We ran PBEsol on the neutral carbon interstitial in Pd in Fm3̄m, cubic (27-atom simulation cell, with respect to the elemental phases) (remark: doubtful: it includes the strain energy of another functional's geometry) and found that its defect formation energy is -0.1 eV.